First-principles data

At the r2SCAN meta-GGA level, an O atom (bonded to 2 Ga and 1 Zn; 3.95 Å from the defect) at interstitial H (charge -1; as H on metal; nearest metals Zn at 1.6 Å, Zn at 1.7 Å, Zn at 2.8 Å, Zn at 3.1 Å and Zn at 3.2 Å) in amorphous Ga-Zn oxide (Ga:Zn = 1:5) (remark: such values missed their lab check; a learned potential made the glass; usually not the lowest form at this charge; includes a lasting rearrangement of the glass) shows a quadrupole coupling C_Q of ¹⁷O of 4.40 MHz and a field-gradient asymmetry η of 0.69.